Computed values

Q: What does LDA on r²SCAN+rVV10 geometries give for a free-standing (111) slab of polar orthorhombic (Pca21) ZrO2 with 5 cation layers (polar axis c, with 1 × (O replaced by N on the positive face and H⁺ added on the negative face) per 46 Å² cell) (remark: not checked against measurements)?
A: The specific surface energy (mean of both faces, relative to the crystal and free NH3 and H2O at 0 K) is 1.61 J/m^2, the total energy referenced to the monoclinic (P21/c) bulk crystal and isolated NH3 and H2O at T = 0 K is 500.4 meV per cation, the bulk energy difference ΔE, parent phase minus monoclinic (P21/c) phase is 40.1 meV per cation and the energy of reaction of NH3 with the clean slab to give surface charges and H2O, per charge pair (negative if downhill) is 0.444 eV.